DFT results

Crystal & Symmetry & Case & Theory & Result & measured \\
\hline
Cu3Au-type Pd3Sn & - & biaxially strained by +0.75% in the (111) plane & r²SCAN & a-axis length 4.012 Å; density ρ 11.26 g/cm³; mean distance to the closest neighbouring atom 2.824 Å; shortest bond length from Sn to its first coordination sphere 2.824 Å; first-shell Sn bond distance (max.) 2.850 Å; out-of-plane strain ε⊥ for the (111) orientation -0.658 % & unstrained Pd3Sn (cubic (fcc), Pm-3m): a = 3.97 Å \\
Ni2AuGa & P4/mmm, no. 123 & biaxially strained by -1.2% in the (001) plane & r²SCAN & a-axis length 3.758 Å; lattice parameter c 3.628 Å; density ρ 12.45 g/cm³; mean distance to the closest neighbouring atom 2.612 Å; shortest bond length from Ga to its first coordination sphere 2.612 Å; first-shell Ga bond distance (max.) 2.657 Å & - \\
Ga7AlS8 & P3m1, no. 156 & -1% [11-20] uniaxial strain & r2SCAN+D3(BJ) & a-axis length 3.574 Å; lattice parameter c 31.19 Å; density ρ 3.738 g/cm³; mean distance to the closest neighbouring atom 2.317 Å; shortest bond length from S to its first coordination sphere 2.300 Å; first-shell S bond distance (max.) 2.331 Å & - \\
Cd6ZnTe7 & R3m, no. 160 & - & HSE06 & a-axis length 4.596 Å; lattice parameter c 79.03 Å; density ρ 5.627 g/cm³; mean distance to the closest neighbouring atom 2.801 Å & - \\
nickel(II) stannate (NiSnO3) & R-3, no. 148 & - & r²SCAN & a-axis length 5.252 Å; lattice parameter c 13.93 Å; density ρ 6.748 g/cm³; mean distance to the closest neighbouring atom 2.037 Å; mean Sn–neighbor distance (6 nearest neighbors) 2.084 Å & - \\
MgCd3Te4 & I-42m, no. 121 & - & HSE06 & a-axis length 6.538 Å; lattice parameter c 13.07 Å; density ρ 5.182 g/cm³; mean distance to the closest neighbouring atom 2.815 Å; mean Te–neighbor distance (4 nearest neighbors) 2.831 Å & - \\
Ca2ScSe3 & C2/m & - & r²SCAN & a-axis length 7.041 Å; cell length b 12.25 Å; lattice parameter c 4.044 Å; density ρ 4.210 g/cm³; mean distance to the closest neighbouring atom 2.835 Å; mean Sc–neighbor distance (6 nearest neighbors) 2.817 Å & - \\
PtSSe & P3m1, no. 156 & - & r2SCAN+D3(BJ) & a-axis length 3.638 Å; density ρ 8.579 g/cm³; mean distance to the closest neighbouring atom 2.446 Å; shortest bond length from S to its first coordination sphere 2.409 Å; first-shell S bond distance (max.) 2.419 Å & - \\
indium orthovanadate-V & - & biaxially strained by +1.5% in the (100) plane & r²SCAN & a-axis length 4.670 Å; cell length b 5.716 Å; lattice parameter c 5.016 Å; density ρ 5.702 g/cm³; mean distance to the closest neighbouring atom 1.836 Å; shortest bond length from In to its first coordination sphere 2.086 Å & unstrained InVO4 (phase not stated): density 4.61 g/cm³ (crystalline phase) \\
MgCdZn2Se4 & I-42m, no. 121 & - & HSE06 & a-axis length 5.850 Å; lattice parameter c 11.84 Å; density ρ 4.781 g/cm³; mean distance to the closest neighbouring atom 2.516 Å; mean Se–neighbor distance (4 nearest neighbors) 2.545 Å & - \\
Ta3Nb4 & I4/mmm, no. 139 & biaxially strained by -1.6% in the (001) plane & r²SCAN & a-axis length 3.254 Å; lattice parameter c 23.55 Å; density ρ 12.18 g/cm³; mean distance to the closest neighbouring atom 2.848 Å; shortest bond length from Ta to its first coordination sphere 2.850 Å; first-shell Ta bond distance (max.) 2.854 Å & - \\
MgAu2F8 & C2/m, no. 12 & biaxially strained by -1.5% in the (001) plane & r2SCAN+D3(BJ) & a-axis length 8.729 Å; cell length b 6.351 Å; lattice parameter c 5.423 Å; density ρ 6.459 g/cm³; mean distance to the closest neighbouring atom 1.929 Å; shortest bond length from Au to its first coordination sphere 1.909 Å & - \\
Nb6Cr & C2/m & - & r²SCAN & a-axis length 10.24 Å; cell length b 3.236 Å; lattice parameter c 7.323 Å; density ρ 8.455 g/cm³; mean distance to the closest neighbouring atom 2.729 Å; angle between the a and c axes of the conventional cell 99.30 deg & - \\
Ba2La4SO7 & R3m, no. 160 & biaxially strained by +1.5% in the (0001) plane & HSE06 & a-axis length 7.661 Å; lattice parameter c 18.11 Å; density ρ 5.272 g/cm³; mean distance to the closest neighbouring atom 2.485 Å; shortest bond length from La to its first coordination sphere 2.422 Å; first-shell La bond distance (max.) 2.570 Å & - \\
AuTlBr4 & C2/m, no. 12 & biaxially strained by -2.25% in the (010) plane & r2SCAN+rVV10 & a-axis length 7.551 Å; cell length b 13.02 Å; lattice parameter c 4.062 Å; density ρ 6.364 g/cm³; mean distance to the closest neighbouring atom 2.601 Å; shortest bond length from Au to its first coordination sphere 2.452 Å & - \\
Mg2CdZnO4 & P4mm, no. 99 & biaxially strained by -1.5% in the (001) plane & r²SCAN & a-axis length 3.059 Å; lattice parameter c 9.038 Å; density ρ 5.701 g/cm³; mean distance to the closest neighbouring atom 2.080 Å; shortest bond length from Mg to its first coordination sphere 2.009 Å; first-shell Mg bond distance (max.) 2.166 Å & - \\
Cu3Ge & Pm-3m & - & r²SCAN & a-axis length 3.676 Å; density ρ 8.801 g/cm³; mean distance to the closest neighbouring atom 2.599 Å & - \\
CaPtH4 & Immm, no. 71 & - & r²SCAN & a-axis length 3.928 Å; cell length b 4.796 Å; lattice parameter c 6.894 Å; density ρ 6.117 g/cm³; mean distance to the closest neighbouring atom 1.792 Å & - \\
HfO2 & Pmn21 & - & GGA-PBEsol & a-axis length 3.406 Å; cell length b 5.134 Å; lattice parameter c 3.790 Å; density ρ 10.55 g/cm³; mean distance to the closest neighbouring atom 2.073 Å & HfO2 (phase not stated): density 10.2 g/cm³ \\
Pt7Ni2 & P-31m, no. 162 & pressure: 2.5 GPa & r²SCAN & a-axis length 4.750 Å; lattice parameter c 6.638 Å; density ρ 18.99 g/cm³; mean distance to the closest neighbouring atom 2.654 Å; shortest bond length from Pt to its first coordination sphere 2.652 Å; first-shell Pt bond distance (max.) 2.860 Å & - \\
SnBi2Se2Te2 & R3m, no. 160 & biaxially strained by +1.6% in the (0001) plane & rVV10 & a-axis length 4.453 Å; lattice parameter c 40.40 Å; density ρ 6.819 g/cm³; mean distance to the closest neighbouring atom 3.026 Å; shortest bond length from Bi to its first coordination sphere 2.945 Å; first-shell Bi bond distance (max.) 3.270 Å & - \\
Ta4Nb4MnFe & Cmmm, no. 65 & +2.4% [010] uniaxial strain & r²SCAN & a-axis length 4.460 Å; cell length b 16.63 Å; lattice parameter c 4.463 Å; density ρ 12.10 g/cm³; mean distance to the closest neighbouring atom 2.742 Å; shortest bond length from Fe to its first coordination sphere 2.698 Å & - \\
GeSi4 & I-4m2, no. 119 & pressure: 1 GPa & HSE06 & a-axis length 3.867 Å; lattice parameter c 27.28 Å; density ρ 3.013 g/cm³; mean distance to the closest neighbouring atom 2.359 Å; shortest bond length from Si to its first coordination sphere 2.352 Å; first-shell Si bond distance (max.) 2.385 Å & - \\
ZrTi3Ge2 & I4mm & - & r²SCAN & a-axis length 3.751 Å; lattice parameter c 14.67 Å; density ρ 6.117 g/cm³; mean distance to the closest neighbouring atom 2.698 Å & - \\
MnFe2Al3 & P4/mmm, no. 123 & - & GGA-PBEsol & a-axis length 2.850 Å; lattice parameter c 8.749 Å; density ρ 5.786 g/cm³; mean distance to the closest neighbouring atom 2.462 Å; mean Al–neighbor distance (8 nearest neighbors) 2.488 Å & - \\
Ga5N3P2 & R3m, no. 160 & - & r²SCAN & a-axis length 3.445 Å; lattice parameter c 42.72 Å; density ρ 5.134 g/cm³; mean distance to the closest neighbouring atom 2.044 Å & - \\
SrCa5P3At3 & Cm & at 3 GPa & r²SCAN & a-axis length 7.416 Å; cell length b 12.85 Å; lattice parameter c 7.831 Å; density ρ 4.743 g/cm³; mean distance to the closest neighbouring atom 2.947 Å; shortest bond length from P to its first coordination sphere 2.797 Å & - \\
Si4GeSn3 & Cmm2, no. 35 & - & r²SCAN & a-axis length 8.243 Å; cell length b 8.350 Å; lattice parameter c 5.934 Å; density ρ 4.400 g/cm³; mean distance to the closest neighbouring atom 2.490 Å & - \\
SnGe3 & R-3m, no. 166 & - & r²SCAN & a-axis length 4.179 Å; lattice parameter c 40.99 Å; density ρ 5.409 g/cm³; mean distance to the closest neighbouring atom 2.494 Å; shortest bond length from Ge to its first coordination sphere 2.456 Å; first-shell Ge bond distance (max.) 2.597 Å & - \\
PdNi2InSb & P3m1, no. 156 & pressure: 5 GPa & r²SCAN & a-axis length 4.156 Å; lattice parameter c 5.281 Å; density ρ 9.676 g/cm³; mean distance to the closest neighbouring atom 2.533 Å; shortest bond length from Sb to its first coordination sphere 2.409 Å; first-shell Sb bond distance (max.) 2.871 Å & - \\
RuCoGaGe & F-43m, no. 216 & - & r²SCAN & a-axis length 5.880 Å; density ρ 9.880 g/cm³; mean distance to the closest neighbouring atom 2.546 Å & - \\
Sn7GeAs8Se8 & P2, no. 3 & pressure: 2 GPa & r2SCAN+D3(BJ) & a-axis length 5.328 Å; cell length b 11.31 Å; lattice parameter c 10.67 Å; density ρ 5.513 g/cm³; mean distance to the closest neighbouring atom 2.480 Å; shortest bond length from As to its first coordination sphere 2.442 Å & - \\